{"formula": "orthorhombic Hf2Co2Ga", "sg": "Immm", "xc": "r²SCAN", "mean energy for a set of vacant lattice sites [eV]": 2.09}
{"formula": "orthorhombic RuRh", "sg": "Pmma", "xc": "r²SCAN", "mean energy for a set of vacant lattice sites [eV]": 1.87}
{"formula": "L11 NiCu", "xc": "r²SCAN", "mean energy for a set of vacant lattice sites [eV]": 1.48}
{"formula": "hexagonal Sc2Mg3Hg3", "sg": "P6_3/mcm", "xc": "r²SCAN", "mean energy for a set of vacant lattice sites [eV]": 1.38}